First-principles data

* MoSTe, isolated sheet, uniaxial Δa/a0 = +2% at fixed transverse dimensions, with a the shortest lattice vector: Stillinger-Weber (force field) strain-induced change in total energy 3.165 meV per atom, uniaxial membrane stress (negative in compression) 1.517 N/m
* rhombohedral B5P3As2 in R3m, +3% strain applied along the [0001] axis: HSE06 hybrid DFT calculated Eg^dir 3.455 eV